Calculated properties

| Compound | Symmetry | Method | Remark | Result |
|---|---|---|---|---|
| ordered Sn₀.₂₅Ge₀.₅Si₀.₂₅ | I-42d | HSE06 + SOC | - | Seebeck coefficient at zero doping and 600 K with 1/τ(E) ∝ DOS(E) 161 μV K⁻¹; Seebeck coefficient at zero doping and 900 K with 1/τ(E) ∝ DOS(E) 115 μV K⁻¹ |
| TeSe2 | C2 | r2SCAN + SOC | The undoped crystal's own electrons and holes change the coefficient by 10 μV/K or more up to 10¹⁹ per cm³ at 900 K, and the second set's often at heavier doping and lower temperature too. Those values hang on the gap, and on giving electrons and holes the same relaxation time. r2SCAN usually makes a gap too narrow. HSE06 gives these bands a gap of 1.05 eV | Seebeck coefficient at zero doping and 600 K with 1/τ(E) ∝ DOS(E) -523 μV K⁻¹; Seebeck coefficient at zero doping and 900 K with 1/τ(E) ∝ DOS(E) -317 μV K⁻¹ |
| MgCd4Se5 | R3m | HSE06 + SOC | - | Seebeck coefficient at zero doping and 900 K with 1/τ(E) ∝ DOS(E) -923 μV K⁻¹ |
| CuIn₃P₂Te₂ | P-4m2 | r2SCAN + SOC | The undoped crystal's own electrons and holes change the coefficient by 10 μV/K or more up to 10¹⁹ per cm³ at 600 K and up to 10¹⁹ at 900 K, and the second set's often at heavier doping and lower temperature too. Those values, of which some even have their sign reversed, hang on the gap, and on giving electrons and holes the same relaxation time. r2SCAN usually makes a gap too narrow. HSE06 gives these bands a gap of 0.66 eV | Seebeck coefficient at zero doping and 300 K with 1/τ(E) ∝ DOS(E) -360 μV K⁻¹; Seebeck coefficient at zero doping and 600 K with 1/τ(E) ∝ DOS(E) -177 μV K⁻¹; Seebeck coefficient at zero doping and 900 K with 1/τ(E) ∝ DOS(E) -118 μV K⁻¹ |
| Rb₇Au₅O₂ | Immm | r2SCAN + SOC | The undoped crystal's own electrons and holes change the coefficient by 10 μV/K or more up to 10¹⁸ per cm³ at 600 K and up to 10²⁰ at 900 K, and the second set's often at heavier doping and lower temperature too. Those values, of which some even have their sign reversed, hang on the gap, and on giving electrons and holes the same relaxation time. r2SCAN usually makes a gap too narrow | Seebeck coefficient at zero doping and 600 K with 1/τ(E) ∝ DOS(E) -591 μV K⁻¹; Seebeck coefficient at zero doping and 900 K with 1/τ(E) ∝ DOS(E) -396 μV K⁻¹ |
| BiSe2 | C2/m | HSE06 + SOC | - | Seebeck coefficient at zero doping and 600 K with 1/τ(E) ∝ DOS(E) -713 μV K⁻¹; Seebeck coefficient at zero doping and 900 K with 1/τ(E) ∝ DOS(E) -474 μV K⁻¹ |
| orthorhombic Ga₂Se₃ | Imm2 | HSE06 + SOC | - | Seebeck coefficient at zero doping and 900 K with 1/τ(E) ∝ DOS(E) -880 μV K⁻¹ |
| SrGeO₃ | Pm-3m | r2SCAN + SOC | The undoped crystal's own electrons and holes change the coefficient by 10 μV/K or more up to 10¹⁹ per cm³ at 900 K, and the second set's often at heavier doping and lower temperature too. Those values hang on the gap, and on giving electrons and holes the same relaxation time. r2SCAN usually makes a gap too narrow. HSE06 gives these bands a gap of 2.01 eV | Seebeck coefficient at zero doping and 600 K with 1/τ(E) ∝ DOS(E) -742 μV K⁻¹; Seebeck coefficient at zero doping and 900 K with 1/τ(E) ∝ DOS(E) -477 μV K⁻¹ |
| P | P-3m1 | HSE06 + SOC | - | Seebeck coefficient at zero doping and 600 K with 1/τ(E) ∝ DOS(E) -338 μV K⁻¹; Seebeck coefficient at zero doping and 900 K with 1/τ(E) ∝ DOS(E) -164 μV K⁻¹ |
| Nb₂Ru₃Sn₂ | R3m | HSE06 + SOC | - | Seebeck coefficient at zero doping and 600 K with 1/τ(E) ∝ DOS(E) -511 μV K⁻¹; Seebeck coefficient at zero doping and 900 K with 1/τ(E) ∝ DOS(E) -355 μV K⁻¹ |
| NdCuW₂O₈ | P-1 | r2SCAN + SOC | The undoped crystal's own electrons and holes change the coefficient by 10 μV/K or more up to 10¹⁸ per cm³ at 900 K, and the second set's often at heavier doping and lower temperature too. Those values hang on the gap, and on giving electrons and holes the same relaxation time. r2SCAN usually makes a gap too narrow. In the DFT code and without spin-orbit coupling, HSE06 gives these bands a gap of 2.52 eV | Seebeck coefficient at zero doping and 900 K with 1/τ(E) ∝ DOS(E) -710 μV K⁻¹ |
| ScInTe3 | Cmc21 | HSE06 + SOC | - | Seebeck coefficient at zero doping and 600 K with 1/τ(E) ∝ DOS(E) 545 μV K⁻¹; Seebeck coefficient at zero doping and 900 K with 1/τ(E) ∝ DOS(E) 333 μV K⁻¹ |